DFT results

Formula & Space group & Case & Method & Remark & Result \\
\hline
bare Al(111) & - & F atom (in F5Mo; bonded to Mo) of the adsorbed product of the step MoF6 → MoF5* + F*, coverage 0.91 per nm² & r2SCAN ΔSCF on r2SCAN+rVV10 geometries & not checked against measurements; the product may have lower forms; a charge-transfer final state, so the main line may lie higher & chemical shift of the fluorine 1s binding energy relative to fluorine bonded to molybdenum in MoF$_6$ vapour, corrected by adding the work function of the adsorbate-free surface -5.85 eV; F 1s core-level shift minus its initial-state part, both relative to F bonded to Mo in gas-phase MoF$_6$ and with the adsorbate-free surface work function added -2.36 eV \\
non-crystalline HfO$_2$ with 6.7 surface OH groups per square nanometer & - & reaction [C6H6N]* + Ru(tmm)(CO)3 → [C6H6N]Ru(tmm)(CO)2* + CO (Ru(tmm)(CO)3 = tricarbonyl(trimethylenemethane)ruthenium) at a full inhibitor layer of aniline (bound by aniline + OH* → C6H6N* + H2O; 4.2 per nm²), less one molecule per cell,, 1.19 nm² supercell, gas pressure 10 Pa & transition-state theory on ωB97M-V//r2SCAN+rVV10 & not checked against measurements; from a constrained structure, not a true saddle; one patch of a glass that a learned potential made; with estimated vibrations & log₁₀ of the net reaction rate per surface site (s⁻¹) at 150 °C, side reactions ignored -21.5; log₁₀ of the net reaction rate per surface site (s⁻¹) at 250 °C, side reactions ignored -17.5; log₁₀ of the net reaction rate per surface site (s⁻¹) at 350 °C, side reactions ignored -14.7 \\
C15 ScNi$_2$ & - & structure optimized with r2SCAN & HSE06 + Boltzmann transport with a constant mean free path & not checked against measurements & Δρ$_⊥$/ρ$_0$ (orbital, averaged over three axes, Bλ = 100 T·nm) 2.2 %; Δρ$_⊥$/ρ$_0$ (orbital, averaged over three axes, Bλ = 1000 T·nm) 51 %; longitudinal orbital MR (three-axis average, field × mean free path = 100 T nm) 0.90 %; longitudinal orbital MR (three-axis average, field × mean free path = 1000 T nm) 15 % \\
H interstitial in amorphous Ga-Zn-O (Ga:Zn = 2:1) & - & 168-atom model no. 8 & r2SCAN + transition-state theory & a learned potential made the glass; the activation energy is too high, to judge by measurements & log10 D (cm²/s) at 100 °C, E$_F$ at the CBM, with trapping in charge state -1 -18.0; log10 D (cm²/s) at 200 °C, E$_F$ at the CBM, with trapping in charge state -1 -14.6; log10 D (cm²/s) at 300 °C, E$_F$ at the CBM, with trapping in charge state -1 -12.3; log10 D (cm²/s) at 400 °C, E$_F$ at the CBM, with trapping in charge state -1 -10.7 \\
formation of P(O)(OH)$_2$(OGeCl(OH)$_2$) and GeH$_3$(OH) from H$_3$PO$_4$ and GeCl(OH)$_2$(OGeH$_3$) in water & - & 1 M undissociated species in pure water, implicit solvent only & PBE0-D3(BJ)/SMD//B3LYP-D4 & checked against only a few measurements & reaction Gibbs energy Δ$_r$G at 25 °C 8.4 kJ/mol \\
underdense amorphous InGaZnO$_4$ of density 5.53 g/cm³ & - & Ga atom (neighbours O at 1.83, 1.85 and 1.87 Å; H at 1.60 Å; nearest metal Zn at 2.89 Å; 1.6 Å from the defect) at an O vacancy holding one H (charge +1; as H on metal; the missing O was bonded to 1 In and 2 Ga; nearest metals Ga at 1.7 Å, In at 2.2 Å, Ga at 2.5 Å, Zn at 3.0 Å and Ga at 3.5 Å) & r2SCAN meta-GGA & not checked against measurements; a learned potential made the glass; without the cell's charged background, about 0.2 eV higher per unit of positive charge; with the core hole its sign may differ & initial-state Ga 1s core-level binding energy shift relative to the Ga average in the defect-free film 0.27 eV; Ga 1s binding energy shift in the initial-state approximation, relative to the same atom without the defect 0.41 eV \\
scission of AlF$_2$I* into AlF$_2$* and I* on γ-TiAl(110) terminated by Al & - & - & harmonic transition-state theory on r2SCAN+rVV10//rev-vdW-DF2 & the same calculation in rev-vdW-DF2 missed its lab check on barriers; the slab's lower magnetic state isn't used & base-10 logarithm of the forward reaction rate constant in s⁻¹ at 200 °C 9.7; base-10 logarithm of the forward reaction rate constant in s⁻¹ at 300 °C 10.2; base-10 logarithm of the forward reaction rate constant in s⁻¹ at 400 °C 10.6; log₁₀(k_−1/s⁻¹), reverse step, per site with θ = 1 for each reacting adsorbate, T = 300 °C 12.4; log₁₀ of the surface reaction probability per collision from the gas phase at 300 °C 0.0 \\
Ag & Fm-3m & free-standing 0.56 nm diameter [111] nanowire, 10 atoms per repeat, 300 K, current along the wire & PBEsol on rescaled r2SCAN geometries & not checked against measurements; partly reconstructed from the ideal cut & ballistic conductance 3.00 G₀; area-normalized ballistic conductance 0.980 ×10¹⁵ S/m²; per-area ballistic conductance ratio (G/A)/(G/A)_bulk 1.11; CRTA conductivity divided by the bulk value at identical τ 0.995 \\
the gas-phase dissociative electron attachment e⁻ + AlH(SMe) → AlH + SMe⁻ & - & - & CCSD(T)//ωB97X-D3(BJ) & not checked against measurements & thermochemical threshold at 0 K 0.56 eV \\
the reaction Ru(acac)3* + O* → Ru(acac)2* + CH3C(O)2CHC(CH3)O* on Ru(0001) & - & acac: acetylacetonate & harmonic transition-state theory on rev-vdW-DF2 & this method missed its lab check on barriers; the saddle is only one stage's, and another may be higher; DFT didn't follow the whole path & log₁₀(k_−1/s⁻¹), reverse step, per site with θ = 1 for each reacting adsorbate, T = 300 °C -0.7 \\
C2/Rh(211) adsorption system & - & - & RPBE//rev-vdW-DF2 & the same calculation in rev-vdW-DF2 missed its lab check & formation energy with CH$_4$(g) and H$_2$(g) as reference states 3.19 eV \\
the gas-phase dissociation MoF4Cl → MoF4 + Cl & - & - & ωB97M-V//ωB97X-D3(BJ) & not checked against measurements & bond strength (BDE, 0 K) 2.56 eV \\